Simulation summary

## BiCuOSe (space group P4/nmm), F on Se's site, in the growth that favours it most
r2SCAN with HSE06 band edges results
defect formation energy ΔH_D,q (q = +1, E_F = E_V): 0.57 eV
defect formation energy ΔH_D,q (q = 0, E_F = E_V): 1.71 eV
defect formation energy ΔH_D,q (q = -1, E_F = E_V): 2.89 eV

## B2NiW2 (space group Immm), (011) slab, terminated by half a plane of Ni over WB
r2SCAN results
surface formation energy: 3.6 J/m2